Compound  System  Method  Remark  Smallest-magnitude principal value of the ⁴⁷Ti hyperfine tensor [MHz]  Principal value of A(⁴⁷Ti) with the second-largest magnitude [MHz]  Largest-magnitude principal value of the ⁴⁷Ti hyperfine tensor [MHz]  Core-polarization contribution to the ⁴⁷Ti isotropic hyperfine coupling [MHz]
anatase (titanium dioxide)  Al–vacancy complex (Al_{Ti}–V_{O}), charge +2, spin 1/2, about C1 symmetry, nucleus: Ti with 6 O at 1.82 to 2.11 Å, 2.11 Å from the atom with the most spin  HSE  the defect's images may have set the spin's place  2.40  2.86  2.95  -0.98